CFO(a) → CF(a) + O(a) on the Mo(110) facet / rev-vdW-DF2 (remark: not checked against measurements) / reaction energy (each species adsorbed separately): -1.55 eV
reaction cyclo[CCCCHCH]* → CCHCHCC* on Al/Ir-terminated IrAl(110) / r2SCAN+rVV10//rev-vdW-DF2 (remark: not checked against measurements) / reaction energy (each species adsorbed separately): -0.89 eV
the reaction NH* → H* + N* on Ru(10-11) / optB88-vdW//rev-vdW-DF2 (remark: not checked against measurements) / reaction energy (each species adsorbed separately): 0.03 eV
dissociation of adsorbed C2H2 into 2 adsorbed CH on Ir(111) at a Si precoverage of 16.5 nm⁻², surface cell area 1.03 nm² / r2SCAN+rVV10//rev-vdW-DF2 (remark: not checked against measurements; the surface itself rearranges; the layer rearranges into a lower form than its reference; the layer has a lower arrangement that the search missed; the layer is metastable) / reaction energy (each species adsorbed separately): -1.35 eV
CNH(ads) → NH(ads) + C(ads) on mixed-terminated (Al/Sc) Al3Sc(111) / RPBE//rev-vdW-DF2 (remark: not checked against measurements; an adsorbed atom has sunk below the surface) / reaction energy (each species adsorbed separately): -1.66 eV
SiF2I2_ads → SiF2I_ads + I_ads on silicon-terminated TiSi2(111) with the C54 structure / RPBE//rev-vdW-DF2 (remark: not checked against measurements) / reaction energy (each species adsorbed separately): -0.81 eV
reaction C2H6* → 2 CH3* on Al-terminated γ-TiAl(110) / r2SCAN+rVV10//rev-vdW-DF2 (remark: not checked against measurements; the slab's lower magnetic state isn't used) / reaction energy (each species adsorbed separately): 0.70 eV
amorphous SiO2, reaction Si-O + HCl → Si-Cl + H-O of one molecule with one Si-O bond, at one 1.61 Å bond picked as typical, with the attacked Si bonded to 4 O, and the leaving O to 2 Si at an angle of 158° to the bond / PBE0-D3(BJ) on r2SCAN+rVV10 geometries (remark: the same calculation in r2SCAN+rVV10 missed its lab check on reaction energies; a learned potential made the glass) / reaction energy (from the free gas and the empty glass, negative if favourable): 1.03 eV
the reaction ZnCl* → Zn* + Cl* on Co(0001) / RPBE//rev-vdW-DF2 (remark: this method puts whole depositions too far uphill) / reaction energy (each species adsorbed separately): 0.17 eV
Si0.5Ge0.5(100)-(2×1) with its dimer atoms each bearing one Cl, etch step (*Ge)GeCl3 → *GeCl + GeCl2(g) (GeCl2 leaving; once the site has reacted with 2 Cl2), Ge site with initial bonds d(Ge–Cl) = 2.17, 2.17 and 2.18 Å, d(Ge–Ge) = 2.57 Å, A_cell = 1.22 nm² / r2SCAN+rVV10 (remark: not checked against measurements; includes the strain of a crowded layer; one random arrangement of the alloy) / reaction energy (to the adsorbed products, before desorption): -0.21 eV
CH3I* -> CH3* + I* on PtSi(011) with Si termination, in the b < a < c setting / RPBE//rev-vdW-DF2 (remark: not checked against measurements) / reaction energy (each species adsorbed separately): -2.31 eV
the reaction Rh(CH2CHCH2)(CO)* → Rh(CO)* + CH2CHCH2* on Al/Rh-terminated RhAl(110) / r2SCAN+rVV10//rev-vdW-DF2 (remark: this method puts whole depositions too far uphill) / reaction energy (each species adsorbed separately): 0.51 eV